{"compound": "[TeO(C2H3O2)2(OH)3]− in water", "system": "octahedral, singlet, ligand bound by 2 carboxyl O; ligand, in any protonation state: acetate", "method": "ωB97M-V/SMD//B3LYP-D4 with 12 explicit outer waters", "total outer-water charge (IAO) [e]": -0.32}
{"compound": "InAl3P4", "space_group": "P-43m", "system": "vanadium (V, which isn't a vacancy) on In's site, an ordered alloy", "method": "DD-RSH-CAM", "remark": "this method missed its lab check", "q_max (stable charge states) [e]": 0.00, "q_min (lowest stable charge state) [e]": -1}
{"compound": "O vacancy with added F near the SiO2/Si(001) interface (model 3)", "system": "distance from interface 1 into the amorphous SiO2: 5.6 Å", "method": "hybrid DFT (HSE06)", "remark": "one site in one model; this method missed its lab check", "defect level (+1/0) above EV of silicon [eV]": 1.02}
{"compound": "the gas-phase protolysis InCp + N2H4 → In(NH2NH) + CpH", "method": "transition-state theory with Eckart tunneling on PW6B95-D3(BJ)//ωB97X-D3(BJ)", "remark": "the same calculation in ωB97M-V missed its lab check on rates", "log₁₀ of the rate coefficient in cm³ molecule⁻¹ s⁻¹ at 100 °C in the high-pressure limit": -29.5, "log₁₀ of the rate coefficient in cm³ molecule⁻¹ s⁻¹ at 200 °C in the high-pressure limit": -26.1, "log₁₀ of the rate coefficient in cm³ molecule⁻¹ s⁻¹ at 300 °C in the high-pressure limit": -23.9, "log₁₀ of the rate coefficient in cm³ molecule⁻¹ s⁻¹ at 400 °C in the high-pressure limit": -22.3}